Task: estimate the PBEsol, harmonic result for CsNaS (P4/nmm) (element: Na).
Answer: 1D u_rms (Na, 298 K, PBEsol) 0.141 angstrom

Q: What does PBEsol, harmonic give for tetragonal NaMgP (P4/nmm) (element: Na, at: M)?
A: The 1D u_rms (Na, 298 K, PBEsol) is 0.176 angstrom.